Pt3B in P6322 by DFT-r2SCAN -> rigidity modulus 34 GPa, Young's modulus 96 GPa